First-principles data

formula	space group	method	largest altermagnetic splitting [eV]	lead of the best altermagnetic order over the best other [meV per magnetic atom]
Mn₂GeSe₄	I4̄2m, tetragonal	r²SCAN	0.27	5.8